Calculated properties

crystal & space group & system & experiment & functional & remark & ionisation energy [eV] \\
\hline
W$_3$MoSe$_4$S$_4$ & P$\bar{6}$m2 & (0001) surface plane, outermost layer Se, subsurface Mo, from the bulk band edges & - & HSE & - & 5.37 \\
CsNiBr$_3$ & P6$_3$/mmc & (11$\bar{2}$0) surface plane, outermost layer half a plane of CsNiBr, subsurface Br, from the bulk band edges & - & HSE & - & 6.29 \\
Bi$_2$MgO$_4$ & C2/m & (001) surface plane, outermost layer O, subsurface Bi, from the bulk band edges & - & HSE & - & 5.95 \\
MnGe$_2$F$_6$ & P2$_1$/c & (011) surface plane, outermost layer half a plane of F, subsurface Ge, half a plane of F and GeF, from the bulk band edges & - & r²SCAN+U & - & 6.79 \\
CsAgBr$_2$ & Cmcm & (021) surface plane, outermost layer Br, subsurface Ag, from the bulk band edges & - & r²SCAN+rVV10 & - & 6.72 \\
Cu$_2$CdGeTe$_2$Se$_2$ & C2 & (001) surface plane, outermost layer half a plane of Cd, subsurface Te, from the bulk band edges & - & HSE & - & 5.21 \\
ZnMn2F6 & P42/mnm & (110) surface, ending in 3 F over Zn2Mn4F6, from the bulk band edges & - & r²SCAN+U & - & 7.11 \\
TlGaI$_4$ & P2$_1$/c & (010) surface plane, outermost layer I (out of GaI), subsurface I, I, Ga (out of GaI), I, Tl, Tl, I, GaI, I, I, I, I, GaI and I, from the bulk band edges & - & r²SCAN+rVV10 & - & 6.53 \\
Ba$_3$GeO$_5$ & I4/mcm & (101) surface plane, outermost layer half a plane of O, subsurface O and Ba, from the bulk band edges & - & HSE & - & 5.00 \\
Cs3CoCl5 & I4/mcm & (100) surface, ending in Cs over 2 Cl, from the bulk band edges & - & HSE & - & 6.61 \\
LiAlSi & F-43m & (100) surface, ending in LiAl over Si, from the bulk band edges & - & HSE & - & 3.48 \\
Ba$_2$TbNbO$_6$ & I4/m & (001) surface plane, outermost layer TbNbO$_4$, subsurface O, from the bulk band edges & - & HSE & 4f levels left out & 6.19 \\
Cd$_4$OS$_3$ & Pmn2$_1$ & (100) surface plane, outermost layer Cd, subsurface 2 S, from the bulk band edges & - & r²SCAN & - & 6.51 \\
CrVAsO$_6$ & P4$_2$nm & (100) surface plane, outermost layer 3 O, subsurface CrVAs, from the bulk band edges & - & r²SCAN+U & - & 7.15 \\
Ti$_2$FeNiSb$_2$ & R3m & (01$\bar{1}$2) surface plane, outermost layer 2 Sb, subsurface FeNi, from the bulk band edges & - & HSE & - & 5.12 \\
KTlO & C2/m & (100) surface plane, outermost layer K, subsurface Tl, from the bulk band edges & - & r²SCAN & - & 3.60 \\
PbPo & Fm$\bar{3}$m & (111) surface plane, outermost layer half a plane of Pb, subsurface Po, from the bulk band edges & - & HSE & - & 4.29 \\
WSe$_2$ & P6$_3$mc & (0001) surface plane, outermost layer Se, subsurface W, Se and Se, from the bulk band edges & WSe2 (P63/mmc): ionisation energy 5.3 eV ((0001) face, photoemission) & HSE & - & 5.29 \\
RbSb2 & C2/m & (20-1) surface, ending in Sb over Sb and Rb, from the bulk band edges & - & HSE & - & 4.76 \\
MgZn$_3$S$_4$ & Pm & (010) surface plane, outermost layer MgZnS$_2$, subsurface Zn$_2$S$_2$, from the bulk band edges & - & HSE & - & 6.59 \\
CaLaCuSe2S & Cmcm & (010) surface, ending in Ca over 2 Se, from the bulk band edges & - & HSE & - & 4.39 \\
V$_2$SiO$_5$ & Fddd & (011) surface plane, outermost layer half a plane of V, subsurface O, from the bulk band edges & - & HSE & - & 6.40 \\
Pb$_5$ZrTi$_4$O$_{15}$ & Cmm2 & (130) surface plane, outermost layer O, subsurface TiO, from the bulk band edges & - & HSE & - & 5.91 \\
Y$_7$ScO$_{12}$ & C2/c & (21$\bar{1}$) surface plane, outermost layer 3 O, subsurface 2 O, from the bulk band edges & - & HSE & - & 6.88 \\
Ba5Nb2O10 & Cmc21 & (010) surface, ending in O over 2 Ba and O, from the bulk band edges & - & HSE & - & 4.37 \\
tetragonal LaBiOS$_2$ & - & (001) surface plane, outermost layer S, subsurface Bi, from the bulk band edges & - & r²SCAN+rVV10 & - & 5.29 \\
CsGaTe$_2$ & C2/c & (001) surface plane, outermost layer 2 Te, subsurface Cs, from the bulk band edges & - & r²SCAN+rVV10 & - & 4.37 \\
Ba$_3$Cr$_2$MoO$_9$ & P6$_3$/mmc & (10$\bar{1}$0) surface plane, outermost layer 2 O, subsurface Ba$_2$Cr$_2$O$_2$, from the bulk band edges & - & HSE & - & 5.17 \\
LaCrTeO$_6$ & P$\bar{3}$1c & (10$\bar{1}$2) surface plane, outermost layer 2 O, subsurface 2 O and CrTe, from the bulk band edges & - & r²SCAN+U & - & 6.38 \\
Zn$_2$O(SO$_4$) & C2/m & (001) surface plane, outermost layer O, subsurface S, from the bulk band edges & - & r²SCAN & - & 8.57 \\
MnHfO$_3$ & R$\bar{3}$ & (10$\bar{1}$4) surface plane, outermost layer O, subsurface 2 O, from the bulk band edges & - & r²SCAN+U & - & 6.11 \\
KCu$_2$VS$_4$ & Ama2 & (010) surface plane, outermost layer S, subsurface K, from the bulk band edges & - & r²SCAN & - & 4.54 \\